DFT results

| crystal | space group | method | states at the Fermi level [per eV per atom] |
|---|---|---|---|
| tetragonal SmMn$_2$Ge$_2$ | I4/mmm, #139 | r²SCAN | 0.47 |
| tetragonal La$_2$Pt$_4$AuP$_3$ | P$\bar{4}$m2, #115 | r²SCAN | 0.50 |
| rhombohedral SrAu$_2$In | R$\bar{3}$m, #166 | r²SCAN | 0.42 |
| Ti5VC5 | C2/m | r²SCAN | 0.37 |
| tetragonal ordered Mg$_{0.5}$Zn$_{0.5}$Zr$_3$ | P4/mmm, #123 | r²SCAN | 0.81 |
| tetragonal ZnInGa$_3$ | I4mm, #107 | r²SCAN | 0.31 |
| tetragonal V$_2$NiCu | P4/mmm, #123 | r²SCAN | 0.83 |
| tetragonal LaRu$_2$Ga$_2$B | P4/mmm, #123 | r²SCAN | 0.24 |
| Ba3ZnAl4 | Pmmn | r²SCAN | 0.43 |
| trigonal CaZrPt$_2$Ga$_2$ | P$\bar{3}$m1, #164 | r²SCAN | 0.54 |
| tetragonal La$_9$Ru$_4$In$_5$ | I4/mmm, #139 | r²SCAN | 0.69 |
| Sr4Cu2Au5 | P2/m | r²SCAN | 0.29 |
| rhombohedral CaAg$_2$Au$_4$Ge | R$\bar{3}$m, #166 | r²SCAN | 0.24 |
| hexagonal CoGe | P6$_3$/mmc, #194 | r²SCAN | 0.54 |
| orthorhombic Ru$_2$Sn$_3$ | Pcca, #54 | r²SCAN | 0.036 |
| trigonal LaY$_3$Al$_8$ | P3m1, #156 | r²SCAN | 0.54 |